Computed values

Task: estimate the HISS result for substitutional P at a Si dangling-bond site back-bonded to three N atoms near the SiO$_2$/Si$_3$N$_4$ interface (in the amorphous Si$_3$N$_4$, 6.8 Å away from interface 1) (remark: one site in one model; the same calculation in HSE06 missed its lab check).
Answer: (+2/0) charge transition level above the VBM of amorphous Si$_3$N$_4$ 2.11 eV and (0/-2) charge transition level above the VBM of amorphous Si$_3$N$_4$ 3.93 eV

Q: What does r2SCAN + Landauer transport give for the (338)[1-10] symmetric tilt grain boundary in C11b MoSi2 (remark: this method missed its lab check on pure metals' clean boundaries; sensitive to the cell, as the crystal has few channels; may not be converged)?
A: The RA is 5.05 fΩ m², the average reflection probability R is 40.3 % and the conductance per area from the Landauer formula is 0.07976 ×10¹⁵ S/m².